First-principles data

HSE06 predicts that AuCuIn4 [P4/mmm] has a lowest optical phonon at the zone centre (negative if imaginary) of 66.29 cm⁻¹.
PET-MAD-S 1.6 (machine-learned potential) gives Pt2Ni2CuRu3 [Fmmm] (under biaxial strain of +2% in the (001) plane, other dimensions fixed) a lowest optical phonon at the zone centre (negative if imaginary) of 36.06 cm⁻¹.
PET-OMAD-S (machine-learned potential) predicts that In2AlGaAs2Sb2 [Pm] (biaxial ε_∥ = -3%, (001) plane) has a lowest optical phonon at the zone centre (negative if imaginary) of 35.82 cm⁻¹.
PBEsol gives Cs2CoS2F [P-3m1] ([0001] axis strained uniaxially by +0.75%) a lowest optical phonon at the zone centre (negative if imaginary) of 48.67 cm⁻¹.
PET-OMat-S (machine-learned potential) predicts that NiCo4Pd [P2/m] has a lowest optical phonon at the zone centre (negative if imaginary) of 93.91 cm⁻¹.
AM05 gives Sr2SbBr [P4/mmm] a lowest optical phonon at the zone centre (negative if imaginary) of 41.09 cm⁻¹.
PET-OMAD-S (machine-learned potential) gives Tl3InP2Sb2 [C2] (in the unit cell of Tl3InP2Bi2) a lowest optical phonon at the zone centre (negative if imaginary) of 34.52 cm⁻¹.
HSE06 predicts that LaAuO3 [Ama2] has a lowest optical phonon at the zone centre (negative if imaginary) of 96.85 cm⁻¹.
HSE06 gives ScHfAl [P4/nmm] a lowest optical phonon at the zone centre (negative if imaginary) of 54.84 cm⁻¹.
LDA predicts that CdO [R3m] has a lowest optical phonon at the zone centre (negative if imaginary) of 40.72 cm⁻¹.
PET-MAD-S 1.6+D3(BJ) (machine-learned potential) predicts that K2S2O5 [P2_1/m] (biaxial ε_∥ = -1.5%, (001) plane) has a lowest optical phonon at the zone centre (negative if imaginary) of 54.80 cm⁻¹.
r²SCAN predicts that AlBAs2 [R3m] (at 5 GPa) has a lowest optical phonon at the zone centre (negative if imaginary) of 58.30 cm⁻¹.